Simulation summary

formula & system & theory & remark & lower principal in-plane strain from the bulk's lattice (positive if tensile) [%] & higher principal in-plane strain from the bulk's lattice (positive if tensile) [%] \\
\hline
slab model of the tetragonal Hf$_{0.5}$Zr$_{0.5}$O$_2$ (101) surface (P42/nmc, free-standing, 3 cation layers) & (hkl) relative to a 3.6 Å × 3.6 Å × 5.2 Å cell, planes alternately Hf and Zr, in-plane lattice parameters relaxed, areas from the bulk cut, adsorbate-free & r2SCAN+rVV10 & not checked against measurements & -6.38 & -4.85 \\